Simulation summary

Calculations on initially bare α-Al2O3(0001), after replacing 2.9 O per nm² by S (A = 1.37 nm² per surface cell) with r2SCAN+rVV10 (remark: a rebuilt layer, which a real surface needn't reach; from a provisional projection) yield an initial mean ICOHP of the Al–O back bonds that survive modification, for surface Al that ends up lifted and bonded to 1 added S of -5.75 eV and a ⟨ICOHP⟩ of intact Al–O back bonds after modification (lifted surface Al carrying 1 added S) of -5.80 eV.
Calculations on the band of the antisymmetric deformation of CH3 bonded to O (6 modes per cell) at the reacting site after the step O-H* + Si(nPr)(OMe)3 → O-Si(OMe)3* + C3H8 on amorphous SiO$_{2}$ surface carrying 4.1 × 10¹⁴ OH/cm² (A$_{cell}$ = 1.5 nm²) with r2SCAN+rVV10 (remark: such values missed their lab check in r2SCAN+rVV10; one small patch, and a learned potential made the glass; the product may have lower forms) yield a ν̃_harm of the band's lowest-wavenumber component of 1483 cm⁻¹ and an ω$_{harm}$ (highest mode of the band) of 1496 cm⁻¹.